Compound; Symmetry; Case; Theory; Remark; Defect formation energy [eV]
Au2InGa2; P63/mmc, No. 194; Vac_In (q = 0), 30-atom simulation cell, with respect to the elemental phases; PET-OMAD-S (machine-learned potential); -; 1.5
GaAl6P3As4; P-1, No. 2; Ga_Al (q = 0) (next to 1 As and 5 P), 28-atom simulation cell, with respect to the elemental phases; OFR2; doubtful: it includes the strain energy of another functional's geometry; 0.6
Ir2AuZn4; Cmmm, No. 65; Vac_Au (q = 0), 28-atom simulation cell, with respect to the elemental phases; DFT (PBEsol); -; 0.6
BaPtGa; P213, No. 198; Vac_Ga (q = 0), 24-atom simulation cell, with respect to the elemental phases; BEEF-vdW; doubtful: it includes the strain energy of another functional's geometry; 1.1
ordered Sc0.2Al0.8N; Cm, No. 8; Vac_Al (q = 0) (site 1 of 4), 50-atom simulation cell, with respect to the elemental phases; hybrid DFT (HSE06); doubtful: it includes the strain energy of another functional's geometry; 9.4
Cu7Sn; Fm-3m, No. 225; Vac_Cu (q = 0) (next to 10 Cu and 2 Sn), 32-atom host supercell, Sn-rich regime; N12; doubtful: it includes the strain energy of another functional's geometry; 1.0
CaIrPtSi2; P4/nmm; neutral Pt-on-Ir antisite, 30-atom cell, from the pure elements; DFT (r2SCAN); -; 0.0
ordered Mg0.5Cd0.5S0.75Se0.25; Cmmm, No. 65; Cd_Mg (q = 0), 32-atom simulation cell, with respect to the elemental phases; hybrid DFT (HSE06); doubtful: it includes the strain energy of another functional's geometry; 1.8
CeIrAlH2; P63/mmc, No. 194; Vac_H (q = 0), 30-atom simulation cell, with respect to the elemental phases; DFT (PBEsol); -; 0.9
AuAsO3; C2/m; neutral Au-on-As antisite, 30-atom cell, from the pure elements; hybrid DFT (HSE06); doubtful: it includes the strain energy of another functional's geometry; 5.7
LuAl3C3; P63/mmc; neutral Al vacancy (3-fold site), 56-atom cell, from the pure elements; DFT (PBEsol); -; 5.5
ordered NbSe1.5Te0.5; P-6m2, No. 187; Te_Se (q = 0) (site 1 of 3), 36-atom simulation cell, with respect to the elemental phases; r2SCAN+D3(BJ); -; 0.7
Sn2Pt2S7Te; Cm; neutral S vacancy (site 5 of 5), 24-atom cell, from the pure elements; DFT (PBEsol); -; 2.0
Zr2Pd9Cu; P4/mmm, No. 123; Cu_Pd (q = 0) (site 2 of 4), 24-atom simulation cell, with respect to the elemental phases; PET-OMAD-S (machine-learned potential); -; 0.7
CaY2ZrP4; P2/m; neutral Y vacancy (site 1 of 2), 32-atom cell, from the pure elements; DFT (r2SCAN); -; 6.8
Pt8In2P; P4/mmm; neutral In interstitial, 33-atom cell, from the pure elements; DFT (r2SCAN); -; 2.9
YAgHfS4; Imma; neutral Y vacancy, 28-atom cell, from the pure elements; DFT (PBEsol); -; 8.4
Ca2Zn6Si3; P31m; neutral Zn-on-Ca antisite, 33-atom cell, from the pure elements; DFT (r2SCAN); doubtful: it includes the strain energy of another functional's geometry; 3.5
Sc4PSe2S; P2/m; neutral Se-on-S antisite, 32-atom cell, from the pure elements; rMS-RPBEl; doubtful: it includes the strain energy of another functional's geometry; 0.6
Mg3Zr; P4/mmm; neutral Mg interstitial, 32-atom cell, Zr-rich; DFT (PBEsol); doubtful; 2.5
HfRu2In; P4/mmm, No. 123; In_Hf (q = 0), 32-atom simulation cell, with respect to the elemental phases; DFT (PBEsol); -; 1.7
Sc4CoSb; C2/c, No. 15; Sc_Sb (q = 0), 24-atom simulation cell, with respect to the elemental phases; r2SCAN+SOC; doubtful: it includes the strain energy of another functional's geometry; 3.4
ScAg2Sb; P4/mmm, No. 123; Vac_Sb (q = 0), 32-atom simulation cell, with respect to the elemental phases; PET-MAD-S 1.6 (machine-learned potential); -; 2.3
Ba2AgCu; P-1, No. 2; Vac_Ba (q = 0) (7-fold site), 32-atom simulation cell, with respect to the elemental phases; PET-OMat-S (machine-learned potential); -; 1.3
ordered MoS0.75Se0.5Te0.75; Pm, No. 6; S_Te (q = 0) (site 3 of 3), 24-atom simulation cell, with respect to the elemental phases; DFT-LDA; doubtful: it includes the strain energy of another functional's geometry; -0.9
ordered In0.75Ga0.25Se0.875S0.125; P3m1, No. 156; S_Ga (q = 0) (next to 1 In and 3 S), 48-atom simulation cell, with respect to the elemental phases; mBEEF; doubtful: it includes the strain energy of another functional's geometry; 1.9
Mg14ZrNi; P-6m2; neutral Mg vacancy (next to 10 Mg and 2 Zr), 32-atom cell, from the pure elements; DFT (PBEsol); -; 1.3
Ga5AlPSb5; P1, No. 1; Li_i (q = 0), 24-atom simulation cell, with respect to the elemental phases; r2SCAN+rVV10; doubtful; -0.2
ordered In0.2Al0.8P0.8As0.2; Imm2, No. 44; In_Al (q = 0) (site 3 of 4), 30-atom simulation cell, with respect to the elemental phases; TM; doubtful: it includes the strain energy of another functional's geometry; 0.7
ordered Cd0.6Hg0.4Te; Cm, No. 8; Cd_Hg (q = 0), 30-atom simulation cell, with respect to the elemental phases; r2SCAN+D3(BJ)+SOC; doubtful: it includes the strain energy of another functional's geometry; -0.6
In3Al2N5; R-3m; neutral In vacancy (site 2 of 2), 40-atom cell, from the pure elements; TM; doubtful: it includes the strain energy of another functional's geometry; 4.2
Ca3PdIn3Ge2; P31m, No. 157; Vac_In (q = 0), 27-atom simulation cell, with respect to the elemental phases; DFT (r2SCAN); -; 1.6